Simulation summary

[r2SCAN+rVV10] H/Al(100) with 3.1 H atoms nm⁻² adsorbed on the originally clean surface, 1.27 nm² slab cell (remark: from a provisional projection): mean ICOHP of the intact back bonds to Al before the modification (surface Al bonded to 1 H of the added atoms) = -2.06 eV, mean ICOHP of the intact back bonds to Al after the modification (surface Al bonded to 1 H of the added atoms) = -1.91 eV